First-principles data

Within HSE06 with spin-orbit coupling, TlTeS (No. 1) is found to have a linear-in-k spin-splitting parameter of the conduction band edge from HSE06 of 0.35 eV Å, an overall proportion of CBM spin polarization along one axis from HSE06 of 63 %, a difference between the minimum direct gap and the fundamental gap (HSE06+SOC) of 0.02 eV, an overall weight of one spin axis in the VB-edge spin texture with the HSE06 hybrid functional of 99 %, a valley splitting at the valence band maximum (HSE06) of 0.000 meV and a HSE06 Rashba fraction of the CBM spin texture of 26 %. Within HSE06 with spin-orbit coupling, RbPSe$_3$ (No. 152) is found to have a linear-in-k spin-splitting parameter of the conduction band edge from HSE06 of 0.18 eV Å, an overall proportion of CBM spin polarization along one axis from HSE06 of 100 %, a difference between the minimum direct gap and the fundamental gap (HSE06+SOC) of 0.01 eV, an overall weight of one spin axis in the VB-edge spin texture with the HSE06 hybrid functional of 100 %, a valley splitting at the valence band maximum (HSE06) of 0.000 meV and a HSE06 Rashba fraction of the CBM spin texture of 0.00 %. Cu$_3$NbTe$_2$Se$_2$ (No. 35) was studied in HSE06 with spin-orbit coupling, where its linear-in-k spin-splitting parameter of the conduction band edge from HSE06 equals 0.17 eV Å, its overall proportion of CBM spin polarization along one axis from HSE06 equals 97 %, its difference between the minimum direct gap and the fundamental gap (HSE06+SOC) equals 0.61 eV, its overall weight of one spin axis in the VB-edge spin texture with the HSE06 hybrid functional equals 55 %, its valley splitting at the valence band maximum (HSE06) equals 0.000 meV and its HSE06 Rashba fraction of the CBM spin texture equals 32 %. Within HSE06 with spin-orbit coupling, Ga$_3$AsTeSe$_2$ (No. 8) is found to have a linear-in-k spin-splitting parameter of the conduction band edge from HSE06 of 0.286 eV Å, an overall proportion of CBM spin polarization along one axis from HSE06 of 69 %, a difference between the minimum direct gap and the fundamental gap (HSE06+SOC) of 0.00 eV, an overall weight of one spin axis in the VB-edge spin texture with the HSE06 hybrid functional of 94 %, a valley splitting at the valence band maximum (HSE06) of 0.000 meV and a HSE06 Rashba fraction of the CBM spin texture of 92 %. Cu$_3$NbSe$_2$S$_2$ (No. 35) was studied in HSE06 with spin-orbit coupling, where its linear-in-k spin-splitting parameter of the conduction band edge from HSE06 equals 0.10 eV Å, its overall proportion of CBM spin polarization along one axis from HSE06 equals 83 %, its difference between the minimum direct gap and the fundamental gap (HSE06+SOC) equals 0.55 eV, its overall weight of one spin axis in the VB-edge spin texture with the HSE06 hybrid functional equals 81 %, its valley splitting at the valence band maximum (HSE06) equals 0.000 meV and its HSE06 Rashba fraction of the CBM spin texture equals 12 %.